compound, case, theory, remark, net Bader charge of the neon atom [e], maximum host-atom displacement [Å], strain energy stored in the glass [eV]
non-crystalline SiOCN with 11 atom % H (represented by Si40O40N18C10H14), "one Ne atom, at one cell's bottleneck, in a ring of 9 Si, 1 C, 3 N and 5 O atoms, centred 2.07 Å from the nearest atom of the undisturbed glass, closest contact Ne to H 2.28 Å, at the transition state", r²SCAN+rVV10, the glass is a bond-switching model, -0.04, 0.95, 0.19
densified form of amorphous SiO2, "one Ne atom, at the saddle point of the hop through one cell's limiting aperture, a ring window of 10 Si and 10 O atoms, centered 1.84 Å from the closest atom of the undeformed glass, nearest contact Ne–O 2.28 Å", r²SCAN+rVV10, the glass is a bond-switching model, -0.03, 0.45, 0.35
non-crystalline SiBCN with 8 atom % H (represented by Si28B24N54C8H10), "one Ne atom, guest stationary in the most stable position of one cell, its centre 2.47 Å from the nearest atom of the empty glass, nearest guest–host pair Ne–H at 2.49 Å", r²SCAN+rVV10, the glass is a bond-switching model, -0.02, 0.03, 0.00
HfSiO4 glass, "one Ne atom, guest stationary in the most stable position of one cell, its centre 3.21 Å from the nearest atom of the empty glass, nearest guest–host pair Ne–O at 3.21 Å", r²SCAN+rVV10, a learned potential made the glass, -0.01, 0.01, 0.00
hydrogenated amorphous silicon carbonitride (SiCN:H) with 39% H (modelled as Si36N22C28H54), "one Ne atom, at one cell's lowest site, centred 2.72 Å from the nearest atom of the undisturbed glass, closest contact Ne to H 2.73 Å, at rest", r²SCAN+rVV10, the glass is a bond-switching model, -0.02, 0.02, 0.00
borophosphosilicate glass with three B and two P to 14 Si (modelled as Si28B6P4O75), "one Ne atom, at one cell's bottleneck, in a ring of 5 Si, 3 B, 1 P and 9 O atoms, centred 1.92 Å from the nearest atom of the undisturbed glass, closest contact Ne to B 2.30 Å, at the transition state", r²SCAN+rVV10, "the glass is a bond-switching model; the top is approximate, as no saddle converged", -0.03, 0.53, 0.23
amorphous Si36O75H6 cell representing SiO2 with one OH per six silicon atoms, "one Ne atom, at the saddle point of the hop through one cell's limiting aperture, a ring window of 7 Si and 7 O atoms, centered 2.15 Å from the closest atom of the undeformed glass, nearest contact Ne–O 2.52 Å", r²SCAN+rVV10, the glass is a bond-switching model, -0.02, 0.38, 0.12
"amorphous C96H54 (a-C:H, [H] = 36 at.%)", "one Ne atom, at the TS in the bottleneck ring (26 C) of one supercell, centered 1.43 Å from the nearest atom of the undistorted network, nearest contact 1.92 Å (Ne–H)", r²SCAN+rVV10, the glass is a bond-switching model, -0.05, 0.60, 0.24
amorphous sp²-bonded BN, "one Ne atom, at one cell's lowest site, centred 3.11 Å from the nearest atom of the undisturbed glass, closest contact Ne to B 3.11 Å, at rest", r²SCAN+rVV10, the glass is a bond-switching model, -0.02, 0.00, 0.00
"a-Si:H (10% H, H12Si108 cell)", "one Ne atom, at one cell's bottleneck, in a ring of 9 Si atoms, centred 2.25 Å from the nearest atom of the undisturbed glass, closest contact Ne to Si 2.47 Å, at the transition state", r²SCAN+rVV10, a learned potential made the glass, -0.13, 0.30, 0.56
HfO2 glass, "one Ne atom, at the saddle point of the hop through one cell's limiting aperture, a ring window of 5 Hf and 5 O atoms, centered 0.82 Å from the closest atom of the undeformed glass, nearest contact Ne–O 2.18 Å", r²SCAN+rVV10, a learned potential made the glass; bonds of the glass change, -0.04, 1.75, 1.29
amorphous Nb2O5, "one Ne atom, at one cell's lowest site, centred 2.88 Å from the nearest atom of the undisturbed glass, closest contact Ne to O 2.89 Å, at rest", r²SCAN+rVV10, a learned potential made the glass, -0.02, 0.01, 0.00